First-principles data

Formula; Case; Functional; Remark; E_vac − E_VBM [eV]
SnBiSbTe4; two-dimensional crystal; PBEsol; -; 4.98
WMoTe4; two-dimensional crystal, +1.2% biaxial strain in its plane; PBE+rVV10L; -; 4.88
CdTeMoO6; sheet, +0.5% biaxial strain in its plane; PBE; -; 7.76
antimony(III) telluride (Sb2Te3); two-dimensional crystal, +4% uniaxial strain in its plane, at right angles to a shortest lattice vector; PBE; -; 4.69
molybdenum ditelluride (MoTe2); two-dimensional crystal, +1.6% uniaxial strain in its plane, at right angles to a shortest lattice vector; r2SCAN; -; 5.10
hafnium diselenide (HfSe2); two-dimensional crystal; PBE; -; 5.58
W2Te3S; two-dimensional crystal; HSE06; doubtful; 5.40
WMo2S4TeSe; sheet; PBEsol; doubtful; 5.27
TiSnS4; two-dimensional crystal; r2SCAN; -; 6.75
In3Ga3S2Se4; two-dimensional crystal; PBE+D4; doubtful; 6.01
PbZnTe2; two-dimensional crystal, -0.5% biaxial strain in its plane; AM05; doubtful; 5.36
WSSe; two-dimensional crystal; HSE03; doubtful; 6.06